| compound | symmetry | case | functional | remark | ΔE$_{sub}$ [eV] |
|---|---|---|---|---|---|
| Sc$_2$LuN$_3$ | C2/m | tin atom occupying a lutetium lattice site, sublattice concentration 1/5 | SevenNet-l3i5+D3(BJ) (machine-learned potential) | - | 4.23 |
| SnTiSr$_2$O$_6$ | I4/m | calcium atom occupying a strontium lattice site, sublattice concentration 1/8 | DFT-PBE | - | 0.22 |
| GaAlAsSb | Pmm2 | Pb substituting for Ga, 1 in 8 | DFT-r2SCAN | - | 1.38 |
| YBe$_2$N$_2$Br | P-6m2 | tellurium atom occupying a bromine lattice site, sublattice concentration 1/4 | PET-OMat-S (machine-learned potential) | - | 1.06 |
| CoWP | Pnma | Re substituting for W, 1 in 8 | DFT-PBEsol | - | 0.33 |
| Hf4Co7Ge6 | Im-3m | Al substituting for Co (6-fold site), 1 in 14 | SevenNet-0 (machine-learned potential) | - | -0.03 |
| orthorhombic PtSi | Pnma | Pd substituting for Pt, 1 in 16 | DFT-PBEsol | - | 0.15 |
| GaMg$_6$Sb | Pmm2 | silicon atom occupying an antimony lattice site, sublattice concentration 1/4 | PET-OMat-S (machine-learned potential) | - | 0.48 |
| rock salt cesium chloride | Fm-3m | rubidium atom occupying a cesium lattice site, sublattice concentration 1/16 | r2SCAN+rVV10 | doubtful: it includes the strain energy of another functional's geometry | 0.10 |
| CoAl | R-3m | Ru substituting for Co, 1 in 16 | DFT-PBEsol | - | -0.08 |
| zinc thiochromite (ZnCr$_2$S$_4$) | I4$_1$/amd | magnesium atom occupying a zinc lattice site, sublattice concentration 1/4 | SevenNet-0 (machine-learned potential) | - | -1.13 |
| Al$_2$ScN$_3$ | P-3m1 | sulfur atom occupying a nitrogen lattice site (next to 1 Al and 4 Sc), sublattice concentration 1/18 | SevenNet-l3i5 (machine-learned potential) | - | 2.50 |